First-principles data

Ti5Si3 (P63/mcm, no. 193), diffusion of interstitial Br by PBEsol on rescaled r²SCAN geometries (remark: not checked against measurements) -> diffusion barrier along [001] without ZPE correction 2.75 eV, ZPE-corrected migration barrier in the [001] direction (ZPE from r2SCAN) 2.74 eV